At the PET-OMat-S (machine-learned potential) level, antimony-site tin (site 1 of 3) in ordered InAs0.5Sb0.5 in P3m1 (substituted fraction x = 1/9) shows a substitution energy of 0.70 eV.

At the r2SCAN level, bismuth-site antimony in Laves phase CsBi2 in Fd-3m (substituted fraction x = 1/16) (remark: doubtful: it includes the strain energy of another functional's geometry) shows a substitution energy of 0.09 eV.

According to PET-MAD-S 1.6 (machine-learned potential), Ir substituting for Ru in RuNiSi2 in P4/mmm (1 in 8) has a substitution energy of 0.70 eV.

At the PBEsol level, O substituting for C in TaNbC2 in R-3m (1 in 14) shows a substitution energy of -2.75 eV.

According to PBEsol, indium-site tin in InGaAl2O6 in R3 (substituted fraction x = 1/4) has a substitution energy of 1.61 eV.

At the PBE+D3(BJ) level, tungsten-site gallium (next to 3 S and 3 Te) in WMoS3Te in P3m1 (substituted fraction x = 1/6) shows a substitution energy of 2.93 eV.

According to PBEsol, germanium-site aluminum in WGeSi in P4/mmm (substituted fraction x = 1/8) has a substitution energy of -0.44 eV.

According to rev-vdW-DF2, selenium-site chlorine (site 3 of 4) in PtSSe in P3m1 (substituted fraction x = 1/12) has a substitution energy of 0.23 eV.